First-principles data

monoclinic HfO2 (P21/c), Ir on Hf's site, net spin 1 μB at charge -4 and 0 μB at charge -5, in a metastable form at charge -5 / HISS (remark: one charge is never the lowest (negative U); an unsure charge correction) / ΔQ (-4/-5): 4.45 amu^½ Å / maximum atomic displacement between charge states -4 and -5: 0.25 angstrom